First-principles data

We ran DD-PBE0 on HSE06 geometries on a Ba–F defect pair (Ba_Hf–F_i) in monoclinic HfO2 [P21/c] (charge 0, spin 1/2, about C1 symmetry, nucleus: Hf with 7 O at 2.05 to 2.19 Å, 2.08 Å from the atom with the most spin) (remark: a lower, rearranged state exists; the isotropic part lacks core polarization) and found that its isotropic ¹⁷⁷Hf hyperfine coupling a is -24.4 MHz and its axial ¹⁷⁷Hf hyperfine coupling b (A∥ = a + 2b) is 0.61 MHz.